First-principles data

TiW (space group Cmmm), uniaxial [001] strain of +3.6%, laterally clamped
functional: GGA-PBE
electronic density of states near the Fermi level (within about 0.2 eV): 1.500 states/eV per atom
Fermi velocity averaged over the Fermi surface: 3.740 10⁵ m/s
E(ε) − E(0): 16.48 meV per atom
uniaxial stress (tension positive): 9.396 GPa

PtCo3Ge2Si2 (space group Pm), +1% uniaxial strain along [001]
functional: TPSS
electronic density of states near the Fermi level (within about 0.2 eV): 0.366 states/eV per atom

TiPtAl2 (space group Fm-3m)
functional: GGA-PBEsol
electronic density of states near the Fermi level (within about 0.2 eV): 0.703 states/eV per atom
Fermi velocity averaged over the Fermi surface: 2.751 10⁵ m/s
electron spin polarization in an energy window around E_F: 61.66 %
G_VRH: 58.82 GPa
polycrystalline Young's modulus (Hill): 156.4 GPa
elastic stiffness c11: 198.2 GPa

Li3Mg (space group Fm-3m)
functional: PBE+D3
electronic density of states near the Fermi level (within about 0.2 eV): 0.504 states/eV per atom
Fermi velocity averaged over the Fermi surface: 7.896 10⁵ m/s

NbWS3Se (space group P3m1), +2% equibiaxial strain in (0001)
functional: LDA
electronic density of states near the Fermi level (within about 0.2 eV): 0.472 states/eV per atom

Pd2GeSi (space group P21/m), on the lattice of Ni2GeSi
functional: GGA-PBEsol
electronic density of states near the Fermi level (within about 0.2 eV): 0.216 states/eV per atom

Fe2P-type Pt2Ge, +0.75% strain applied along the [1-100] axis
functional: optB86b-vdW
electronic density of states near the Fermi level (within about 0.2 eV): 0.224 states/eV per atom

NbSe2, 2D sheet, under an in-plane biaxial strain of +0.5%
functional: GGA-PBEsol
electronic density of states near the Fermi level (within about 0.2 eV): 0.911 states/eV per atom

HfZr2Ti2N5 (space group R3m), +1.5% biaxial strain in the (0001) plane
functional: vdW-DF-cx
electronic density of states near the Fermi level (within about 0.2 eV): 0.392 states/eV per atom

GePbCSn (space group P-4m2)
functional: GGA-PBEsol
electronic density of states near the Fermi level (within about 0.2 eV): 0.218 states/eV per atom

Co2PdNiGe4 (space group Pm)
functional: GGA-PBE
electronic density of states near the Fermi level (within about 0.2 eV): 0.320 states/eV per atom

AlB3As4 (space group Imm2)
functional: PBE+D3(BJ)
remark: doubtful
electronic density of states near the Fermi level (within about 0.2 eV): 0.060 states/eV per atom